Simulation summary

formula & symmetry & system & theory & remark & result \\
\hline
HfZrO$_{4}$ (HZO) & Pc, No. 7 & (H$_\text{i}$–Mg$_\text{Hf}$) defect complex, overall spin moment 0 μB when the defect charge is +1, 1 μB when it is 0 & HISS & one charge is never the lowest (negative U); one vibration describes it poorly; from an extrapolated curve; such barriers missed their lab check, and real ones can be far lower & classical electron capture barrier at charge +1 from the configuration coordinate diagram 0.03 eV; non-radiative electron-capture barrier by Marcus theory, starting from charge state +1 0.00 eV \\
beta-gallium(III) oxide & - & (H$_\text{i}$–S$_\text{O}$) defect complex, O sublattice position coordinated by 3 Ga atoms, mean separation 1.91 Å, total spin magnetization 0 μB (charge state +3), 1 μB (charge state +2) & r2SCAN meta-GGA & one charge is never the lowest (negative U); the pair isn't bound at some charges; one vibration describes it poorly; from an extrapolated curve; such barriers missed their lab check, and real ones can be far lower & classical electron capture barrier at charge +3 from the configuration coordinate diagram 0.01 eV; non-radiative electron-capture barrier by Marcus theory, starting from charge state +3 0.00 eV \\